NbRu2Ti (P4/mmm, No. 123)
functional: DFT-PBE
remark: doubtful
c-axis Drude plasma frequency: 4.031 eV

Gd3Au6Al2 (Im-3m)
functional: PBE+U
magnetic moment: 2.07 μB per atom

O6RuSr2Zr (Pmm2, No. 25)
functional: MACE-MPA-0 (machine-learned potential)
ΔH_f: -2.62 eV per atom

Cu2InAlO4 (P-3m1)
functional: DFT-PBE
ρ: 5.654 g cm⁻³
avg. NN distance r_NN: 1.920 Å
lattice parameter a: 3.111 Å
c-axis length: 11.67 Å
mean distance d_avg of the 6 nearest atoms from the In site: 2.156 Å

InN6Sc2Y3 (P3m1, No. 156)
functional: DFT-PBE
lattice parameter a: 3.371 Å
c-axis length: 16.32 Å
ρ: 5.743 g cm⁻³
avg. NN distance r_NN: 2.356 Å

AgCuO (Cmcm, No. 63), (100) in-plane biaxial strain of +3%
functional: PBE+D3(BJ)
remark: doubtful
m_e*: 3.26 m₀

AsInPd5 (P4/mmm, No. 123), (001) in-plane biaxial strain of +1.5%
functional: PET-MAD-S 1.6 (machine-learned potential)
V/N: 16.3 A^3/atom

In3N7Sc3Y (I4mm, No. 107), under +3.6% shear between [110] and [001]
functional: DFT-PBE
remark: doubtful: the gap is so narrow that the bands may be inverted
direction-averaged hole mass m_h (harmonic mean): 0.354 m₀